First-principles data

gaseous Co(vtms)(CO)2(NO), name: dicarbonyl(nitrosyl)(vinyltrimethylsilane)cobalt | ωB97X-D3(BJ) | Hirshfeld charge of the cobalt atom 0.04 e | Hirshfeld charge on the vinyltrimethylsilane ligand 0.05 e | sum of the C and O Hirshfeld charges in each carbonyl ligand 0.02 e | Hirshfeld group charge of the nitrosyl -0.13 e